Simulation summary

| formula | system | functional | remark | result |
|---|---|---|---|---|
| the reaction Ru(Me-amd)* → Ru* + Me-amd* on Al/Ru-terminated RuAl(110) | Me-amd: N,N'-dimethylacetamidinate | RPBE//rev-vdW-DF2 | - | activation barrier from the adsorbed reactant 1.16 eV |
| reaction Rh(cyclo[CCH2CH2CHCHCH2CH2CH])(acac)* → Rh(acac)* + cyclo[CCH2CH2CHCHCH2CH2CH]* on Rh(100) | acac: acetylacetonate | optB88-vdW//rev-vdW-DF2 | the same calculation in rev-vdW-DF2 missed its lab check; a much lower path may exist; DFT didn't follow the whole path | activation barrier from the adsorbed reactant 1.45 eV |
| adsorbed CH$_3$CCH$_3$ → adsorbed CH$_3$CCH$_2$ + adsorbed H on θ-CuAl$_2$(101) with Al/Cu termination | - | optB88-vdW//rev-vdW-DF2 | the same calculation in rev-vdW-DF2 missed its lab check | activation barrier from the adsorbed reactant 1.03 eV |
| reaction CH3OH* → CH3* + OH* on Ru(0001) precovered with 2.9 tmm per nm² | 1.02 nm² cell, tmm: trimethylenemethane | r2SCAN+rVV10//rev-vdW-DF2 | the same calculation in rev-vdW-DF2 missed its lab check on clean surfaces' barriers; a lower path, on which other bonds change too, may exist; only an estimate, as no saddle converged | activation barrier from the adsorbed reactant 1.84 eV; reverse activation barrier from the separately adsorbed products 2.69 eV; energy of the transition state relative to the gas-phase reactant 1.54 eV |
| surface reaction IrF$_6$_ads → IrF$_5$_ads + F_ads on Ir(211) with 3.7 × 10¹⁴ cm⁻² of preadsorbed B | slab cell with a surface area of 1.09 nm² | optB88-vdW//rev-vdW-DF2 | the same calculation in rev-vdW-DF2 missed its lab check on clean surfaces' barriers; further bonds break past the saddle | activation barrier from the adsorbed reactant 0.08 eV; energy of the transition state relative to the gas-phase reactant -4.36 eV |
| CH$_3$CH$_2$I* → C$_2$H$_5$* + I* on Mo(110) precovered with 3.6 PF$_3$/nm² | slab cell with a surface area of 1.12 nm² | rev-vdW-DF2 | this method missed its lab check on clean surfaces' barriers; further bonds break past the saddle | activation barrier from the adsorbed reactant 0.14 eV; reverse activation barrier from the separately adsorbed products 2.17 eV; energy of the transition state less that on the clean surface, both relative to the gas -0.44 eV |
| surface step Ta(N(CH$_3$)$_2$)5(NH$_3$)* → Ta(N(CH$_3$)$_2$)4(NH$_3$)* + N(CH$_3$)$_2$*, ε-TaN(10$\bar{1}$1), N termination | - | RPBE//rev-vdW-DF2 | the top lies below the separated reactants or products | activation barrier from the adsorbed reactant -0.08 eV |
| CH$_3$NH$_2$* → CH$_2$NH$_2$* + H* on Pt(111) | - | rev-vdW-DF2 | this method missed its lab check | activation barrier from the adsorbed reactant 1.07 eV; energy of the transition state relative to the gas-phase reactant -0.37 eV |
| reaction AlH3(N(CH3)3)* → AlH2(N(CH3)3)* + H* on Al-terminated γ-TiAl(110) precovered with 7.3 Br per nm² | slab cell with a surface area of 1.37 nm² | r2SCAN+rVV10//rev-vdW-DF2 | the same calculation in rev-vdW-DF2 missed its lab check on clean surfaces' barriers; the surface itself rearranges; the layer rearranges into a lower form than its reference; an adsorbed state may be short-lived; it may split as it lands; the layer has a lower arrangement that the search missed; counts from the reactant's rearranged layer; the top may be too high, as its layer is in a higher form than the reactant's; may include a further rebuilding of the surface; the slab's lower magnetic state isn't used | activation barrier from the adsorbed reactant 0.32 eV |
| reaction Ni(acac)2* → Ni(acac)* + acac* on Al-terminated NiAl(100) | acac: acetylacetonate | r2SCAN+rVV10//rev-vdW-DF2 | the same calculation in rev-vdW-DF2 missed its lab check | activation barrier from the adsorbed reactant 0.47 eV; energy of the transition state relative to the gas-phase reactant -6.56 eV |
| the reaction Hf(CH3OH)(MeCp)2N* → Hf(MeCp)2N* + CH3OH* on Hf/N-terminated HfN(100) | - | r2SCAN+rVV10//rev-vdW-DF2 | the same calculation in rev-vdW-DF2 missed its lab check | activation barrier from the adsorbed reactant 0.08 eV |
| reaction Si2H6* → 2 SiH3* on Si-terminated CoSi2(111) precovered with 0.7 iPr-dad per nm² | 1.49 nm² cell, iPr-dad: 1,4-diisopropyl-1,4-diazabutadiene | r2SCAN+rVV10//rev-vdW-DF2 | the same calculation in rev-vdW-DF2 missed its lab check on clean surfaces' barriers | activation barrier from the adsorbed reactant 0.77 eV; reverse activation barrier from the separately adsorbed products 2.73 eV; energy of the transition state relative to the gas-phase reactant 0.33 eV |
| reaction Ni(dmap)2* → Ni(CH3N(CH3)CH2C(CH3)O)(dmap)* + H* on Ni/Si-terminated NiSi(111) precovered with 2.6 N(CH3)2 per nm² | 1.54 nm² cell, dmap: 1-dimethylamino-2-propoxide | rev-vdW-DF2 | this method missed its lab check on clean surfaces' barriers; the layer rearranges into a higher form than its reference, and a lower one may exist; a lower path, on which other bonds change too, may exist | activation barrier from the adsorbed reactant 2.17 eV |
| the reaction cyclo[CH(SiI)CHCHCHCH]* → cyclo[CH(Si)CHCHCHCH]* + I* on Sc/Si-terminated ScSi(010) (axes c < a < b) | - | RPBE//rev-vdW-DF2 | - | activation barrier from the adsorbed reactant 0.23 eV |
| cleavage of CC(O)CHC(CF$_2$)O* into CC(O)CHC(CF)O* and F* on Al/Cu-terminated η2-CuAl(001) (setting with b shortest and a longest) | - | r2SCAN+rVV10//rev-vdW-DF2 | the same calculation in rev-vdW-DF2 missed its lab check; the surface itself rearranges | activation barrier from the adsorbed reactant 0.16 eV |
| reaction IrCl(CO)3* → IrCl(CO)2* + CO* on Si-terminated IrSi(011) (axes b < a < c) precovered with 7.6 Cl per nm² | slab cell with a surface area of 1.57 nm² | RPBE//rev-vdW-DF2 | a bond is so stretched that an adsorbate may be little more than its pieces; the layer rearranges into a higher form than its reference, and a lower one may exist; an adsorbed state may be short-lived; it may split as it lands; the reactant is unbound in this method, so this means little | activation barrier from the adsorbed reactant 0.48 eV |